Task: estimate the DFT-PBEsol result for tetragonal Fr-Mn-Bi compound FrMnBi (space group No. 129).
Answer: Poisson's ratio (Hill average) 0.204, longitudinal speed of sound in a polycrystal 1.904 km/s, transverse speed of sound in a polycrystal 1.161 km/s and elastic Debye temperature 116.6 K

Q: What does MACE-MPA-0 (machine-learned potential) give for orthorhombic V-Pd-Au compound V₂Pd₃Au₃ (space group No. 69)?
A: The energy of formation is -0.08 eV/atom.

Task: estimate the DFT-r2SCAN result for monoclinic Li₄Nb₄SO₇ (space group No. 8) (+1.5% biaxial strain in the (001) plane).
Answer: volume 10.6 Å³/atom

Task: estimate the DFT-PBEsol result for Hg4ZnSeTe4 (space group R3m) (+0.5% uniaxial strain along [0001]).
Answer: volume 32.2 Å³/atom

Task: estimate the r2SCAN+D3(BJ) result for monoclinic Hf₂WS₄Se₂ (space group No. 8) (remark: doubtful: it includes the strain energy of another functional's geometry).
Answer: energy of formation -1.29 eV/atom

Task: estimate the rev-vdW-DF2 result for orthorhombic HoSCl (space group No. 59) (+1.5% uniaxial strain along [001], other dimensions held).
Answer: net moment 1.33 μB/atom

Q: What does DFT-r2SCAN give for monoclinic PbCd₂SeTe₂ (space group No. 8)?
A: The volume is 36.4 Å³/atom.

Task: estimate the r2SCAN+D3(BJ) result for triclinic C₁₂H₂₄As₂Te₂ (space group No. 2).
Answer: volume 10.5 Å³/atom

Q: What does DFT-r2SCAN give for orthorhombic Ni-Sn compound Ni₅Sn (space group No. 65) (+3% biaxial strain in the (001) plane)?
A: The volume is 12.1 Å³/atom.

Q: What does DFT-PBEsol give for RuCo2IrRh2Al6 (space group Pmm2) (Pmm2 order with 17% unlike pairs)?
A: The density of states within about 0.4 eV of the Fermi level is 0.303 states/eV per atom, the spin polarisation near the Fermi level is 1.29 %, the largest spin moment on one atom is 0.104 μB and the energy relative to the Pmm2 order with 33% unlike pairs is -2.395 meV/atom.

Task: estimate the DFT-PBEsol result for tetragonal Zn-Cu compound Zn₅Cu (space group No. 123) (remark: doubtful: the cell is unstable against strain in DFT).
Answer: elastic constant C11 86.53 GPa, elastic constant C12 123.5 GPa, elastic constant C13 86.81 GPa, elastic constant C33 109.2 GPa and elastic constant C44 -16.11 GPa

Task: estimate the DFT-HSE06 result for rhombohedral magnesium scandium nitride Mg₂ScN (space group No. 166) (remark: without LO-TO splitting).
Answer: top optical phonon 487 cm-1

Task: estimate the r2SCAN+D4 result for orthorhombic C₅H₁₀CdN₄O₄S₂ (space group No. 19) (at 4 GPa).
Answer: mean electron mass 2.99 m_e

Q: What does BEEF-vdW give for tetragonal Ta-Ni compound Ta₃Ni₄ (space group No. 139)?
A: The density of states within about 0.2 eV of the Fermi level is 0.525 states/eV per atom.

Task: estimate the DFT-PBEsol result for IrCoZn6 (space group Pmm2).
Answer: elastic Debye temperature 323.3 K

Q: What does PET-OMat-S (machine-learned potential) give for Fe3CoS6 (space group R-3) (remark: without LO-TO splitting)?
A: The top optical phonon is 339 cm-1.